r²SCAN gives the sodium vanadium oxide NaVO3 (space group R3c) a density of 3.78 g/cm^3, an energy relative to the most stable decomposition products of 64 meV atom⁻¹ and a cohesive energy of 5.29 eV/atom. As measured, NaVO3 (β, metamunirite, Pnma) has a density of 2.877 g/cm³ (synthetic, specific gravity).
r²SCAN, of the electrons alone, at long wavelengths gives the barium calcium titanium oxide BaCaTi2O6 (space group R3) an index of refraction of 2.313 and a birefringence of 0.089.
r²SCAN+rVV10 predicts that TlBi(IO3)4 (space group Cc) has a density of 6.39 g/cm^3, an energy relative to the most stable decomposition products of 13 meV atom⁻¹ and a cohesive energy of 3.08 eV/atom.
r²SCAN+rVV10 with independent particles and HSE06's gap predicts that LiBC (space group P63/mmc) has an IPA optical dielectric constant of 9.40, a variation of the optical absorption onset with polarisation of 0.00 eV, a photovoltaic efficiency limit for an absorber thickness of 500 nm of 18.7 % and an absorption coefficient at 589 nm of 45.40 per μm.
LDA predicts that the yttrium nickel boride YNiB4 (space group Cmmm) has a net spin moment of 0.00 μB per atom.
LDA predicts that Li2AlBS4 (space group I-4) has a TDDFT reflectance at 58.4 nm of 8.9 %, a TDDFT reflectance at 30.4 nm of 0.21 %, a 1/α at 58.4 nm (TDDFT) of 20.1 nm, a 1/α at 30.4 nm (TDDFT) of 283.6 nm and a ratio of the absorption depth at 30.4 nm to that at 58.4 nm of 14.1.
r²SCAN+rVV10 predicts that the cesium tin bromide CsSn2Br5 (space group Ima2) has a static dielectric constant of 30.5.
a learned potential, harmonic, on a structure that the potential relaxed and DFT didn't gives NiGaSi (space group F-43m) a lowest Γ-point optical phonon frequency from a machine-learned potential (negative if imaginary) of 222 cm-1, a maximum phonon frequency at Γ from a machine-learned interatomic potential (no NAC) of 284 cm-1, a lowest vibrational wavenumber among modes that double the unit cell (machine-learned force field, negative when imaginary) of 87 cm-1, a MLIP minimum phonon frequency ω_min (negative if imaginary, otherwise 0) of 0 cm-1, a maximum phonon frequency (machine-learning potential) of 315 cm-1 and a first moment of the normalised phonon DOS from a machine-learned potential of 216 cm-1.
r²SCAN+rVV10 gives In3Te4Cl (space group Cm) an electron effective mass for density of states calculations of 0.25 m_0, a minimum directional electron effective mass of 0.17 m_0, a largest principal value of the conduction-band effective mass tensor of 0.39 m_0, an energy separation to the next conduction band at the CBM of 0.99 eV, a hole DOS mass of 1.68 m_0 and a minimum eigenvalue of the hole effective-mass tensor of 0.30 m_0.
r²SCAN+rVV10 predicts that Ba(OH)Cl (space group P63mc) has a formation energy per atom of -2.38 eV/atom. In the lab, BaCl2Ba(OH)2 (phase not stated) shows a formation enthalpy of -1824.4 kJ/mol, or -2.3636 eV/atom (298 K).
PBEsol predicts that the palladium telluride Pd4Te3 (space group Pm-3m) has a formation energy per atom of -0.03 eV/atom.
r²SCAN+rVV10 gives the radium cadmium arsenide Ra2Cd6As5 (space group R-3m) an α_sol (flat surface) of 63 %, a localised surface plasmon Q factor (−ε1/ε2) for 1550 nm light of 0.00, an optical reflectivity at a wavelength of 1550 nm of 50 %, a visible light transmittance of a film 10 nm thick of 37 %, a reflectivity difference ΔR between polarisations at λ = 1550 nm of 6 points and an intermediate-to-maximum principal plasma frequency ratio of 1.
r²SCAN+rVV10, from the Fermi surface predicts that La3Ir2C2Br2 (space group Immm) has a mean free-carrier plasma frequency ωpl of 4.12 eV.
HSE06 predicts that the magnesium gallium nitride MgGa4N4 (space group R-3m) has a calculated minimum direct band gap of 2.56 eV, a density of 5.73 g/cm^3 and an energy relative to the most stable decomposition products of 61 meV atom⁻¹.
HSE06+D3 predicts that K2CaGe2Te2O12 (space group C2/m) has a formation energy per atom of -1.60 eV/atom.
r²SCAN+rVV10 predicts that HgInTeCl3 (space group P21/m) has a static dielectric constant of 9.4.